DFT results

formula, space group, case, method, density of states within about 0.4 eV of the Fermi level [states/eV per atom]
CoAl2, #123, "Zn_Al, 1 in 16", r2SCAN+SOC, 0.380